TiWCo₆Al₄ (space group Pmmm) by r²SCAN -> density of states within about 0.4 eV of the Fermi level 0.356 states/eV per atom, spin polarisation near the Fermi level 62.24 %, largest spin moment on one atom 1.229 μB
ScNi6Si6 (space group P6/mmm) by OFR2 -> density of states within about 0.4 eV of the Fermi level 0.490 states/eV per atom
Mn₅ZnGa₄ (space group P4/mmm) by r²SCAN -> formation energy -0.2 eV per atom
FeNiPt (space group Cmcm) by PBEsol -> net magnetic moment 1.3 μB per atom
Ru₂Al₃ (space group I4/mmm), Nb_Ru defect, 1 of 10 replaced by r²SCAN -> lattice constant a 3.098 Å, lattice constant c 14.45 Å, mean distance from the doped site to its 14 nearest neighbours 2.854 Å, change in volume per atom 2.532 %
Al₈P₇As (space group Amm2), Va_P⁰ defect (site 2 of 5), calculated in a cell of 32 atoms by HSE06 -> calculated gap between filled and empty levels 0.000 eV, largest spin moment on one atom 0.068 μB
Ba₂Ag₂Cu₂Se₃S (space group Cm) by DD-RSH-CAM -> calculated band gap 2.3 eV
Sc₂Pt₂Ga, thin (100)-oriented layer, ~8 Å thick, indexed on the ordered crystal's axes, outermost Ga replaced by Sn by r²SCAN -> work function 4.3 eV
(001)-oriented LaRhGe surface (space group C2/m), film thickness 10.4 Å by r²SCAN -> mean distance to the nearest neighbour 2.531 Å, distance between the film's outermost nuclei 8.309 Å, shortest distance between two atoms 2.457 Å
CoSe2, (001) film, about 10 Å thick by MS-B86bl -> work function 5.2 eV
CsRbAg₆Te₃S (space group Cm) by HSE06 -> volume 38 Å³ per atom
CaMn₄Al₈ (space group I4/mmm), Al_Mn⁰ defect, 26-atom supercell, referenced to the pure elements by PBEsol (remark: not the ground state; doubtful) -> formation energy 0.1 eV
InAl4As4Sb (space group R3m), (11-20) surface, 4.1 Å film by PBEsol -> surface energy 0.6 J/m²
Sc₆GeTe₄S (space group C2/m) by PBEsol -> density of states within about 0.4 eV of the Fermi level 0.538 states/eV per atom, shear modulus (Hill average) 41.87 GPa, Young's modulus (Hill average) 105.5 GPa, highest zone-centre vibration of the computed cell 336.1 cm⁻¹, energy of mixing from Sc6GeS5 and Sc6GeTe5 in the C2/m structure 26.23 meV/atom, Poisson's ratio (Hill average) 0.260
CoPt, thin (101̄0)-oriented layer, ~9 Å thick by HSE03 -> calculated band gap 0.0 eV
Mg2CdZnSe4 (space group Cm) by MACE-MPA-0 (machine-learned potential) (remark: without LO-TO splitting) -> highest zone-center phonon frequency 273 cm⁻¹
Ta₂NbW₃ (space group Cmmm), Nb_W⁰ defect (next to 2 Nb and 6 Ta), 36-atom supercell, referenced to the pure elements by HSE06 (remark: doubtful: it includes the strain energy of another functional's geometry) -> formation energy 0.2 eV
(101)-oriented Nb₂Cu surface (space group I4/mcm), film thickness 5.7 Å by HSE06 (remark: doubtful: it includes the strain energy of another functional's geometry) -> surface energy 2.3 J/m²
Al₆C₃N₂ (space group R3̄m), Mo_Al defect (next to 3 C), 1 of 18 replaced by GAM (remark: doubtful: it includes the strain energy of another functional's geometry) -> substitution energy 2.0 eV
(001)-oriented CsTiTe₂ surface (space group C2/c), film thickness 11.8 Å by BEEF-vdW -> net magnetic moment 0.2 μB per atom
(100)-oriented YTi₂Co₂ surface (space group I4/mmm), film thickness 8.2 Å by HISS -> work function 3.6 eV
Rb2AgBr3Cl (space group Amm2), neutral Rb vacancy, 28-atom cell, from the pure elements by AM05 -> formation energy 4.2 eV
Sr₄Sb₂N, thin (100)-oriented layer, slab thickness of about 10 Å, surface indexed in the ordered cell by r²SCAN -> density of states within about 0.2 eV of the Fermi level 1.031 states/eV per atom
Sc2RuSn (space group P4/mmm), (110) surface, 6.8 Å film by HSE06 (remark: doubtful: it includes the strain energy of another functional's geometry) -> surface energy 1.5 J/m²